ZnSiBi2 in R3m, (11-20) surface, 6.8 Å film by PET-MAD-S 1.6 (machine-learned potential) => surface energy 0.29 J m⁻²
TiAu2, slab model of the (001) surface, ≈13 Å thick, Au → Hg substitution at the outermost Au sites by PBEsol (remark: doubtful) => magnetization M 0.16 μB per atom